Calculated properties

At the r2SCAN+rVV10 level, La2IrCl in R-3m shows a colour CIELAB (L*) of 54, a colour CIELAB (a*) of 11, a colour CIELAB (b*) of -18 and a colour CIELAB (C*) of 20.
According to r2SCAN meta-GGA, Ge1 Na1 O5 Ta1 in C2/c has an energy above hull of 0.0 meV/atom, a cohesive energy of 5.89 eV/atom, a density of 5.77 g/cm³ and a formation energy with spin-orbit coupling of -2.501 eV/atom.